rigid-ion Morse (force field) predicts that titanium(IV) oxide (TiO2) [P3_221] ((0001)-plane biaxial strain: -1.5%) has a strain-induced change in total energy of 1.629 meV/atom and an average in-plane stress (σxx + σyy)/2 (tensile > 0) of -0.753 GPa.
PBE+D3(BJ) gives SnPtS2Se2 [P3m1] (uniaxial [1-100] strain of -1.2%) a strain-induced change in total energy of 1.188 meV/atom and a uniaxial stress σ (positive in tension) of -1.435 GPa.
MACE-MPA-0+D3(BJ) (machine-learned potential) predicts that MgCd2SeTe2 [Cm] (uniaxial [010] strain of +1.5%) has a strain-induced change in total energy of 0.745 meV/atom and a uniaxial stress σ (positive in tension) of 0.489 GPa.
r²SCAN predicts that LiAgF4 [P21/c] (+4.5% uniaxial strain along [100], other dimensions held) has a strain-induced change in total energy of 6.323 meV/atom and a uniaxial stress σ (positive in tension) of 3.190 GPa.
CHGNet 0.3.0+D3(BJ) (machine-learned potential) gives rutile SnO2 [P42/mnm] (+0.75% uniaxial strain along [001]) a strain-induced change in total energy of 0.454 meV/atom and a uniaxial stress σ (positive in tension) of 1.579 GPa.
PET-OMat-S (machine-learned potential) predicts that MgCdZn2O4 [Amm2] (+0.75% shear deformation between [001] and [010]) has a strain-induced change in total energy of 0.064 meV/atom and a shear stress of 0.170 GPa.
CHGNet 0.3.0 (machine-learned potential) predicts that PtVSi [P6_3/mmc] (biaxially strained by +1.5% in the (0001) plane, cell otherwise fixed) has a strain-induced change in total energy of 7.809 meV/atom and an average in-plane stress (σxx + σyy)/2 (tensile > 0) of 5.923 GPa.
PET-OMat-S (machine-learned potential) predicts that Bi2RuFeO6 [R3] (-1% biaxial strain in the (0001) plane) has a strain-induced change in total energy of 1.801 meV/atom and an average in-plane stress (σxx + σyy)/2 (tensile > 0) of -2.154 GPa.
SevenNet-0 (machine-learned potential) predicts that AgCu5Sn2 [Pm] ((001)-plane biaxial strain: +0.5%) has a strain-induced change in total energy of 0.232 meV/atom and an average in-plane stress (σxx + σyy)/2 (tensile > 0) of 0.493 GPa.
GGA-PBEsol gives ZrSiC2 [P3m1] (+2% biaxial strain in the (0001) plane) a strain-induced change in total energy of 9.487 meV/atom and an average in-plane stress (σxx + σyy)/2 (tensile > 0) of 5.773 GPa.
GGA-PBE predicts that GeSiO4 [Cmmm] (+1.6% biaxial strain in the (001) plane, other dimensions held) has a strain-induced change in total energy of 5.897 meV/atom and an average in-plane stress (σxx + σyy)/2 (tensile > 0) of 6.796 GPa.
GFN1-xTB (tight binding) predicts that Ga4InN5 [R-3m] (+0.5% biaxial strain in the (0001) plane) has a strain-induced change in total energy of 0.420 meV/atom and an average in-plane stress (σxx + σyy)/2 (tensile > 0) of 1.119 GPa.
GGA-PBEsol gives ZrGeSi2O8 [I-4] (+1.5% biaxial strain in the (001) plane, other dimensions held) a strain-induced change in total energy of 7.247 meV/atom and an average in-plane stress (σxx + σyy)/2 (tensile > 0) of 8.558 GPa.
PET-OMat-S (machine-learned potential) predicts that Ta3VO10 [Pm] (uniaxial [100] strain of -2%) has a strain-induced change in total energy of 6.489 meV/atom and a uniaxial stress σ (positive in tension) of -8.694 GPa.
GGA-PBEsol predicts that Li2GaAlO4 [Pc] (biaxially strained by +3% in the (001) plane, cell otherwise fixed) has a strain-induced change in total energy of 10.49 meV/atom and an average in-plane stress (σxx + σyy)/2 (tensile > 0) of 5.483 GPa.
GGA-PBEsol gives a sheet of W3MoS8 (-2% uniaxial strain in its plane, at right angles to a shortest lattice vector) a strain-induced change in total energy of 5.587 meV/atom and a 2D uniaxial stress σ (positive in tension) of -3.055 N/m.